Computed values

Formula, Case, Theory, Remark, Segregation energy from its most stable site in bulk Cu (negative if bound) [eV]
phosphorus diffusion along the CSL heterointerface of Cu(111) and β-phase Si3N4(0001), "coincidence-site match of 9:1 surface cells, θ = 0°, Si3N4 strain -0.3%, -0.3%", RPBE, the same calculation in r2SCAN missed its lab check; an idealized interface, -0.43